DFT results

Mg2CoH5 (space group P4/nmm); DFT (r2SCAN); stiffness matrix element C11 162 GPa; stiffness matrix element C12 39.8 GPa; stiffness matrix element C13 30.3 GPa; stiffness matrix element C33 164 GPa; stiffness matrix element C44 55.0 GPa; stiffness matrix element C66 63.2 GPa
CuInZrSe3 (space group P21/m); DFT (r2SCAN); stiffness matrix element C44 22.4 GPa; stiffness matrix element C55 21.2 GPa; stiffness matrix element C66 24.2 GPa; stiffness matrix element C15 2.9 GPa; stiffness matrix element C25 2.7 GPa; stiffness matrix element C35 12.1 GPa
ZrTiPd₂Sn₂ (space group Pm, monoclinic); DFT (r2SCAN); stiffness matrix element C11 210 GPa; stiffness matrix element C12 78.9 GPa; stiffness matrix element C13 99.2 GPa; stiffness matrix element C22 211 GPa; stiffness matrix element C23 98.5 GPa; stiffness matrix element C33 191 GPa
YMg₁₀Ag₂ (space group Fmmm, orthorhombic); DFT (r2SCAN); stiffness matrix element C44 41.2 GPa; stiffness matrix element C55 23.0 GPa; stiffness matrix element C66 28.8 GPa
FeCo₇ (space group Fmmm, orthorhombic); DFT (r2SCAN); stiffness matrix element C44 154 GPa; stiffness matrix element C55 38.2 GPa; stiffness matrix element C66 152 GPa
HfNb₂As (space group Cmcm, orthorhombic); DFT (r2SCAN); stiffness matrix element C44 97.6 GPa; stiffness matrix element C55 102 GPa; stiffness matrix element C66 79.6 GPa
RhCu2Al3 (space group P-3m1); DFT (r2SCAN); stiffness matrix element C11 287 GPa; stiffness matrix element C12 113 GPa; stiffness matrix element C13 83.8 GPa; stiffness matrix element C33 314 GPa; stiffness matrix element C44 61.1 GPa; stiffness matrix element C14 32.8 GPa
Cu3O3F (space group P-1); DFT (r2SCAN); stiffness matrix element C11 235 GPa; stiffness matrix element C12 79.7 GPa; stiffness matrix element C13 74.5 GPa; stiffness matrix element C22 167 GPa; stiffness matrix element C23 49.3 GPa; stiffness matrix element C33 223 GPa
YRhSi₃ (space group I4mm, tetragonal); DFT (r2SCAN); stiffness matrix element C11 198 GPa; stiffness matrix element C12 83.9 GPa; stiffness matrix element C13 95.4 GPa; stiffness matrix element C33 231 GPa; stiffness matrix element C44 65.9 GPa; stiffness matrix element C66 52.3 GPa
C₅H₆ClN₃O₂ (space group P1̄, triclinic); r²SCAN+rVV10; stiffness matrix element C24 -3.7 GPa; stiffness matrix element C25 -1.3 GPa; stiffness matrix element C26 6.7 GPa; stiffness matrix element C34 4.2 GPa; stiffness matrix element C35 2.9 GPa; stiffness matrix element C36 3.6 GPa
LiBNH5 (space group Pbca); r²SCAN+rVV10; stiffness matrix element C11 55.3 GPa; stiffness matrix element C12 4.1 GPa; stiffness matrix element C13 13.8 GPa; stiffness matrix element C22 42.0 GPa; stiffness matrix element C23 10.6 GPa; stiffness matrix element C33 35.8 GPa
Gd₂HfO₅ (space group Pnma, orthorhombic); DFT (r2SCAN); stiffness matrix element C11 201 GPa; stiffness matrix element C12 84.2 GPa; stiffness matrix element C13 78.9 GPa; stiffness matrix element C22 233 GPa; stiffness matrix element C23 98.8 GPa; stiffness matrix element C33 211 GPa
PtCu2Au (space group Cmmm); DFT (r2SCAN); stiffness matrix element C44 89.8 GPa; stiffness matrix element C55 55.4 GPa; stiffness matrix element C66 88.7 GPa
Ca2WMoO6 (space group P21/c); r²SCAN+U; stiffness matrix element C46 4.3 GPa
Pd₈Sb (space group I4/mmm, tetragonal); DFT (r2SCAN); stiffness matrix element C11 266 GPa; stiffness matrix element C12 106 GPa; stiffness matrix element C13 162 GPa; stiffness matrix element C33 199 GPa; stiffness matrix element C44 61.7 GPa; stiffness matrix element C66 8.9 GPa
Y₂CoZn₂ (space group C2/m, monoclinic); DFT (r2SCAN); stiffness matrix element C46 8.1 GPa